Simulation summary

1. Ti substituting for Si close to the interface of SiO2 with the polar 4H-SiC surfaces, in 4H-SiC at a depth of 1.3 Å from its C-face (000-1) interface with SiO2 (no. 2), 4 C in the site's first shell: TASK (remark: one site in one model; one charge is only metastable; includes a wider rearrangement of the stack; not converged with the cell's size; its depth differs with its charge) E(-2/-3) − E_V in terms of the 4H-SiC valence band edge 4.04 eV